transition-state theory on r2SCAN+rVV10 run on amorphous HfO₂ film surface with an areal OH density of 6.7/nm², reaction O-H* + Mo(PhEt)2 → O-Mo(PhEt)(PhEt·H)* (Mo(PhEt)2 = bis(ethylbenzene)molybdenum), in-plane cell area 1.19 nm², pressure of the gas 10 Pa (remark: this method missed its lab check on sticking probabilities; a lower path may exist; crowded by its periodic images; one patch of a glass that a learned potential made) finished: Arrhenius activation energy at 250 °C, relative to the adsorbed state = 1.50 eV, log10 of the attempt frequency for reaction from the adsorbed state in s⁻¹ at 250 °C = 11.9, log10(k/s⁻¹) from the adsorbed state at 250 °C = -2.6, log10 of the back-reaction rate constant in s⁻¹ at 250 °C = 3.3, base-10 logarithm of the per-site forward rate in s⁻¹ at 250 °C, assuming no reverse reaction = -4.0
transition-state theory on rev-vdW-DF2//r2SCAN+rVV10 run on amorphous SiO₂ film surface with an areal OH density of 4.1/nm², reaction O-H* + AlHMe2 → O-AlHMe* + CH4 (AlHMe2 = hydridodimethylaluminium), in-plane cell area 1.45 nm², pressure of the gas 10 Pa (remark: this method missed its lab check on sticking probabilities; one patch of a glass that a learned potential made; the slab has a lower form) finished: Arrhenius activation energy at 250 °C, relative to the adsorbed state = 0.23 eV, log10(k/s⁻¹) from the adsorbed state at 250 °C = 10.2, log10 of the back-reaction rate constant in s⁻¹ at 250 °C = 1.6, log10 of the reactive sticking probability at 250 °C = 0.0
transition-state theory on rev-vdW-DF2//r2SCAN+rVV10 run on bare TiN(100) slab, reaction [C4H7O2]* + MoCl5 → Cl* + [C4H7O2]MoCl4* at a full inhibitor layer of butanoic acid (bound by nPrCOOH → C4H7O2* + ½ H2; 5.6 per nm²), in-plane cell area 1.78 nm², pressure of the gas 10 Pa (remark: not checked against measurements; each molecule is taken to wait as the bound ion; from a constrained structure, not a true saddle; the adsorbed precursor is ionized, so this holds only at about one per cell; with estimated vibrations) finished: Arrhenius activation energy at 400 °C, relative to the adsorbed state = 3.83 eV, log10(k/s⁻¹) from the adsorbed state at 400 °C = -17.9
transition-state theory on rev-vdW-DF2//r2SCAN+rVV10 run on bare Ru(0001), reaction [C3H4F3S]* + HfCl4 → Cl* + [C3H4F3S]HfCl3 at a full inhibitor layer of CF3C2H4SH (bound by CF3C2H4SH → C3H4SF3* + ½ H2; 5.7 per nm²), less one molecule per cell,, 1.57 nm² cell, gas at 10 Pa (remark: not checked against measurements; from a constrained structure, not a true saddle; the products lie above the transition state; the reference layer relaxed to a lower form; the top may be a constrained point on the way into the layer; with estimated vibrations) finished: Arrhenius activation energy at 250 °C, relative to the adsorbed state = 0.80 eV, log10(k/s⁻¹) from the adsorbed state at 250 °C = 4.7, log10 of the reactive sticking probability at 250 °C = -10.3